DFT results

formula, symmetry, case, theory, result
L12 Ni₃Ti, -, -, DFT (LDA), DOS within ~0.2 eV of E_F 0.469 states/eV per atom; mean Fermi speed 1.999 10⁵ m/s
Ga₅RuY, "P4/mmm, #123", -, DFT (LDA), DOS within ~0.2 eV of E_F 0.319 states/eV per atom
AlZr₂Mg, "I4/mmm, #139", -, DFT-PBEsol, DOS within ~0.2 eV of E_F 0.916 states/eV per atom; mean Fermi speed 3.757 10⁵ m/s; G_Hill 38.53 GPa; E_VRH 101.0 GPa; c11 134.9 GPa; c12 63.36 GPa
Ta2PtPd, Cmmm, -, DFT-r2SCAN, DOS within ~0.2 eV of E_F 0.612 states/eV per atom; mean Fermi speed 5.643 10⁵ m/s
AlZnV₄N₂, "P-6m2, #187", -, DFT-HSE06, DOS within ~0.2 eV of E_F 0.439 states/eV per atom
ZnPt₂TiLa, "I-4m2, #119", +0.75% equibiaxial strain in (100), DFT (LDA), DOS within ~0.2 eV of E_F 1.097 states/eV per atom
Zn₂Pd₂Ca, "I4/mmm, #139", -, DFT-r2SCAN, DOS within ~0.2 eV of E_F 0.330 states/eV per atom
TiTaNi2Si2, Amm2, -, WC, DOS within ~0.2 eV of E_F 0.619 states/eV per atom